{"compound": "WMo3O12", "space_group": "Pm", "method": "vdW-DF-C09", "electron band mass [m0]": 0.93}
{"compound": "hexagonal Hf3Ru3BiAsP", "space_group": "P-6", "method": "RPBE", "DOS within ~0.2 eV of EF [states/eV per atom]": 0.447}
{"compound": "tetragonal ordered Ge0.5Si0.5O2", "space_group": "I41md", "system": "-0.5% biaxial strain in the (001) plane", "method": "PBEsol", "strain perpendicular to the (001) plane [%]": 0.292}
{"compound": "CaGeMoO6", "space_group": "P312", "method": "PET-MAD-S 1.6 (machine-learned potential)", "remark": "without LO-TO splitting", "maximum zone-center phonon frequency (no LO-TO splitting) [1/cm]": 759}
{"compound": "ordered PbS0.5Se0.5", "system": "free-standing 2D crystal, on the lattice of Sn2SSe", "method": "rev-vdW-DF2", "remark": "doubtful: the k-points may have missed a band edge, or a crossing of bands", "conduction band minimum below the vacuum level [eV]": 3.8}
{"compound": "TiO2(B)", "space_group": "C2/m", "system": "-2% uniaxial strain along [010]", "method": "PBEsol", "total energy per atom referenced to zero strain [meV atom⁻¹]": 3.821, "σ (uniaxial, tension positive) [GPa]": -4.879}
{"compound": "trigonal Ag2CuAl", "space_group": "P3m1", "system": "+1.6% uniaxial strain along [11-20]", "method": "PBEsol", "volume [Å3/atom]": 15}
{"compound": "trigonal WRuN2", "space_group": "P3m1", "method": "PBEsol", "bulk elastic modulus [GPa]": 293}
{"compound": "wurtzite ZnS", "system": "-2.4% biaxial strain in the (0001) plane", "method": "GW (G0W0@LDA)", "calculated band gap [eV]": 3.5, "expt.": "unstrained ZnS (2H, P63mc): band gap = 3.91 eV (2 K, gap at Gamma)"}
{"compound": "WS2", "system": "free-standing 2D crystal", "method": "PBEsol", "remark": "without LO-TO splitting", "maximum zone-center phonon frequency (no LO-TO splitting) [1/cm]": 438}
{"compound": "orthorhombic ordered Sn0.25Si0.75O2", "space_group": "Cmmm", "system": "+2.4% uniaxial strain along [100], other dimensions held", "method": "PET-MAD-S 1.6 (machine-learned potential)", "total energy per atom referenced to zero strain [meV atom⁻¹]": 8.317, "σ (uniaxial, tension positive) [GPa]": 12.17}
{"compound": "trigonal InBSb2", "space_group": "P3m1", "method": "PBEsol", "vt (polycrystal) [km/s]": 1.887, "elastic-constant Debye temperature TD [K]": 214.6}